compound & system & theory & D(E) averaged from about 0.4 eV below to about 0.4 eV above E$_{F}$ [states/eV per atom] \\
\hline
B2 LiHg & Ag$_\text{Hg}$ defect, 1 out of 16 & optB88-vdW & 0.321 \\